Calculated properties

Within rev-vdW-DF2//r²SCAN+rVV10, MoCl5 adsorbed on a full inhibitor layer of pyridine (bound by pyridine → C5H4N* + ½ H2; 4.2 per nm²) on Pt(111) (clean surface) (1.67 nm² cell) (remark: not checked against measurements; the adsorbed precursor is ionized, so this holds only at about one per cell) is found to have a molecular adsorption energy (negative if bound) of -1.85 eV.
Within r²SCAN+rVV10, MoCl5 adsorbed on a full inhibitor layer of (dimethylamino)trimethylsilane (bound by SiMe3(NMe2) → SiC4H12N* + CH3*; 1.1 per nm²) on bare WC(0001), ending in W (0.88 nm² cell) (remark: not checked against measurements) is found to have a molecular adsorption energy (negative if bound) of -4.17 eV.
Methoxo(methyl)bis(methylcyclopentadienyl)hafnium adsorbed on a-HfO2 with 6.7 F/nm² (1.19 nm² cell) was studied in optB88-vdW//r²SCAN+rVV10 (remark: not checked against measurements; one patch of a glass that a learned potential made; the slab has a lower form), where its molecular adsorption energy (negative if bound) equals -2.03 eV.
Tetrakis(dimethylamido)hafnium adsorbed on a full inhibitor layer of (dimethylamino)trimethylsilane (bound by SiMe3(NMe2) → SiC5H14N* + ½ H2; 1.9 per nm²), less one molecule per cell, on Ir(111) (clean surface) (1.59 nm² cell) was studied in r²SCAN+rVV10 (remark: not checked against measurements), where its molecular adsorption energy (negative if bound) equals -3.06 eV.
Within HSE06-D3(BJ)//r²SCAN+rVV10, H2 adsorbed on amorphous SiO2 with 4.1 OH per nm², carrying the product of O-H* + Ru(cymene)(chd) → O-Ru(cymene)(chd·H)* (1.45 nm² cell) (remark: not checked against measurements; one patch of a glass that a learned potential made; the precursor's own reaction is doubtful; the slab has a lower form) is found to have a molecular adsorption energy (negative if bound) of -0.16 eV.
Within RPBE//r²SCAN+rVV10, H2 adsorbed on a full inhibitor layer of octylphosphonic acid (bound by OctPO3H2 → PC8H18O3* + ½ H2; 5.4 per nm²) on W(110) (clean surface) (1.48 nm² cell) (remark: r2SCAN+rVV10 missed its lab check on layers' densities and losses) is found to have a molecular adsorption energy (negative if bound) of 0.33 eV.
Tetrakis(dimethylamido)hafnium adsorbed on a full inhibitor layer of butanethiol (bound by BuSH → C4H9S* + ½ H2; 6.5 per nm²), less one molecule per cell, on bare NiAl(110) (0.92 nm² cell) was studied in r²SCAN+rVV10 (remark: not checked against measurements; the reference layer relaxed to a lower form), where its molecular adsorption energy (negative if bound) equals -0.85 eV.
Within optB88-vdW//r²SCAN+rVV10, tetrakis(ethylmethylamido)hafnium adsorbed on Ru(0001), with a full layer of H in fcc hollows (1.01 nm² cell) (remark: not checked against measurements; crowded by its periodic images) is found to have a molecular adsorption energy (negative if bound) of -1.42 eV.
MoO2Cl2 adsorbed on a full inhibitor layer of (dimethylamino)dimethyl(octyl)silane (bound by SiMe2(nOct)(NMe2) → SiC12H28N* + ½ H2; 2.6 per nm²), less one molecule per cell, on Mo(110) (clean surface) (1.54 nm² cell) was studied in r²SCAN+rVV10 (remark: not checked against measurements; it binds more strongly between the inhibitors; the adsorbed precursor is ionized, so this holds only at about one per cell), where its molecular adsorption energy (negative if bound) equals -1.17 eV.
(cyclopentadienyl)tris(dimethylamido)hafnium adsorbed on a full inhibitor layer of octylphosphonic acid (bound by OctPO3H2 + NH2* → PC8H18O3* + NH3; 4.3 per nm²), less one molecule per cell, on NH2/NH-terminated amorphous Si3N4 (4.3 NH2/nm², 4.3 NH/nm²) (1.16 nm² cell) was studied in optB88-vdW//r²SCAN+rVV10 (remark: not checked against measurements; one patch of a glass that a learned potential made; the reference layer relaxed to a lower form; the slab has a lower form), where its molecular adsorption energy (negative if bound) equals -0.97 eV.
Bis(ethylcyclopentadienyl)ruthenium adsorbed on a full inhibitor layer of aniline (bound by aniline + OH* → C6H6N* + H2O; 4.3 per nm²), less one molecule per cell, on a-InGaZnO4 with a surface OH coverage of 6.9 per nm² (1.16 nm² cell) was studied in HSE06-D3(BJ)//r²SCAN+rVV10 (remark: not checked against measurements; crowded by its periodic images; one patch of a glass that a learned potential made; the slab has a lower form), where its molecular adsorption energy (negative if bound) equals -0.95 eV.
Dimethylbis(methylcyclopentadienyl)hafnium adsorbed on bare C54-TiSi2(001) (1.57 nm² cell) was studied in RPBE//r²SCAN+rVV10 (remark: not checked against measurements; includes a rearrangement of the surface; the slab has a lower form), where its molecular adsorption energy (negative if bound) equals 0.17 eV.
MoCl5 adsorbed on a full inhibitor layer of pentanenitrile (bound by BuCN → C5H8N* + ½ H2; 2.8 per nm²), less one molecule per cell, on bare TiN(100) (1.78 nm² cell) was studied in rev-vdW-DF2//r²SCAN+rVV10 (remark: not checked against measurements; its electronic state is in doubt), where its molecular adsorption energy (negative if bound) equals -4.82 eV.
Within r²SCAN+rVV10, MoCl5 adsorbed on a full inhibitor layer of (dimethylamino)trimethylsilane (bound by SiMe3(NMe2) + H* → SiC3H9* + C2H7N; 2.7 per nm²) on amorphous MoO3 with 4.1 OH per nm² (a model of molybdenum's native oxide) (1.46 nm² cell) (remark: not checked against measurements; a surface atom is drawn up, over an unknown barrier; one patch of a glass that a learned potential made) is found to have a molecular adsorption energy (negative if bound) of -0.71 eV.
Within optB88-vdW//r²SCAN+rVV10, tricarbonyl(trimethylenemethane)ruthenium adsorbed on a full inhibitor layer of butyltrihydroxysilane (bound by Si(nBu)(OH)3 → SiC4H11O3* + ½ H2; 5.4 per nm²), less one molecule per cell, on Cu(111) (clean surface) (1.48 nm² cell) (remark: not checked against measurements; the reference layer relaxed to a lower form) is found to have a molecular adsorption energy (negative if bound) of -0.53 eV.
Within HSE06-D3(BJ)//r²SCAN+rVV10, MoCl5 adsorbed on a full inhibitor layer of (dimethylamino)trimethylsilane (bound by SiMe3(NMe2) + H* → SiC3H9* + C2H7N; 3.4 per nm²), less one molecule per cell, on Si(100)(2×1) saturated with one OH/H pair per dimer (all OH on one side of the row) (1.18 nm² cell) (remark: not checked against measurements; an electron may have moved between the precursor and the surface; its electronic state is in doubt) is found to have a molecular adsorption energy (negative if bound) of -1.15 eV.
Within RPBE//r²SCAN+rVV10, tetrakis(dimethylamido)molybdenum adsorbed on disordered RuO2 layer on Ru(0001), with 3.8 OH per nm² (a model of ruthenium's native oxide) (1.57 nm² cell) (remark: not checked against measurements; includes a change of the surface's moments; includes a rearrangement of the surface; its electronic state is in doubt; one patch of a glass that a learned potential made) is found to have a molecular adsorption energy (negative if bound) of 0.10 eV.
Within ωB97M-V//r²SCAN+rVV10, HfCl4 adsorbed on a full inhibitor layer of butylphosphonic acid (bound by BuPO3H2 + OH* → PC4H10O3* + H2O; 1.4 per nm²) on amorphous WO3 with 4.1 OH per nm² (a model of tungsten's native oxide) (1.46 nm² cell) (remark: not checked against measurements; one patch of a glass that a learned potential made; the adsorbed precursor has a lower state, perhaps behind a barrier) is found to have a molecular adsorption energy (negative if bound) of -1.24 eV.
Bis(cyclopentadienyl)cobalt adsorbed on a full inhibitor layer of acetic acid (bound by AcOH → C2H3O2* + ½ H2; 6.8 per nm²) on Co(0001) (clean surface) (1.47 nm² cell) was studied in rev-vdW-DF2//r²SCAN+rVV10 (remark: not checked against measurements; its electronic state is in doubt), where its molecular adsorption energy (negative if bound) equals -0.28 eV.
Within r²SCAN+rVV10, tetrakis(dimethylamido)hafnium adsorbed on a full inhibitor layer of (dimethylamino)trimethylsilane (bound by SiMe3(NMe2) + H* → SiC3H9* + C2H7N; 2.8 per nm²) on wurtzite CoO(0001) with 5.7 bridging OH per nm² (a model of cobalt's native oxide) (1.40 nm² cell) (remark: not checked against measurements) is found to have a molecular adsorption energy (negative if bound) of -0.59 eV.